Calculated properties

[HISS] VZr2HfN4 [#8], -0.75% uniaxial strain along [100]: computed bandgap = 0.00 eV